Calculated properties

Within HISS, N on S's site in 2H-MoS2 (P63/mmc) (net spin 1 μB at charge 0 and 0 μB at charge -1) (remark: such barriers missed their lab check, and real ones can be far lower) is found to have a Marcus capture barrier (hole capture at charge -1) of 0.31 eV.

a vacant Si site near the boundary between Si2N2O and a Si(001) substrate (0.9 Å into the Si from interface 2, at a site bonded to 1 N + 1 O + 2 Si) was studied in r2SCAN (remark: one site in one model; one charge is only metastable; its rebonding leaves an atom further out short of a bond; the same calculation in HSE06 missed its lab check), where its transition level above valence band of Si (+2/+1) equals -0.39 eV.

A Hf atom (bonded to 4 Cl, and to 2 S and Zn of the surface) of intact adsorbed HfCl4 on bare zinc-blende ZnS(110) (coverage = 0.82/nm2) was studied in r2SCAN+rVV10, where its shortest bond length Hf-Cl equals 2.31 Å, its longest bond length Hf-Cl equals 2.49 Å, its bond length Hf-S (to the surface) equals 2.83 Å, its bond length Hf-Zn (to the surface) equals 3.06 Å and its height above the adsorbate-free surface's top heavy atom equals 2.1 Å.

Within r2SCAN, an O atom (bonded to 3 In and 1 Zn; 3.99 Å from the defect) at an O vacancy (charge 0; the missing O was bonded to 3 In and 1 Zn; nearest metals Zn at 1.8 Å, In at 1.8 Å, In at 2.5 Å, In at 2.7 Å and Zn at 3.8 Å) in amorphous In-Zn-O with In:Zn = 2:1 (remark: such values missed their lab check; a learned potential made the glass) is found to have a quadrupole coupling C_Q of ¹⁷O of 3.25 MHz and a field-gradient asymmetry η of 0.83.

S at the N position neighboring a B monovacancy in zincblende BN (charge -1, spin 1/2, about C3v symmetry, nucleus: B with 4 N at 1.55 to 1.57 Å, 6.09 Å from the atom with the most spin, mean of 3 alike) was studied in DD-PBE0 on HSE06 geometries, where its isotropic ¹¹B hyperfine coupling a equals 1.13 MHz, its axial ¹¹B hyperfine coupling b (A∥ = a + 2b) equals 0.34 MHz, its quadrupole coupling eQVzz/h of ¹¹B equals -0.22 MHz and its net spin on the atom (in its Voronoi cell) equals 0.002 electrons.

The recoil ejection of NH3 from the surface of AlN(0001) terminated by NH2 on 75 % and NH3 on 25 % of the top-layer Al atoms (center-of-mass impulse on NH3 along the outward normal, with its N atom 0.61 Å below the highest atom and 1 N-Al bond to the substrate, cell area 1.00 nm², T = 0 K) was studied in HSE06 on r2SCAN geometries (remark: not checked against measurements), where its frozen-atom removal energy (to take neutral NH3 far away with every atom frozen) equals 2.27 eV.

Within ωB97X-D3(BJ), gaseous SeH(NiPr2)⁻ (doublet, in loosely held pieces, anion of: (diisopropylamido)hydridoselenium) is found to have a shortest Se-H distance of 1.472 Å and a Se-N distance of 4.513 Å.

Within rev-vdW-DF2, the reaction CH3CH(CH3)OH* → CH3C(CH3)OH* + H* on Ru(0001) precovered with 2.5 acac per nm² (1.59 nm² cell, acac: acetylacetonate) (remark: the barrier may be too high, as the path starts above the reactants' lowest state) is found to have a C-H distance in the transition state (breaking bond) of 1.54 Å, a magnitude of the transition state's imaginary frequency (rigid slab) of 965 cm-1, a net Bader charge on the adsorbate in the transition state of -0.13 e and a zero-point correction to the forward barrier of -0.21 eV.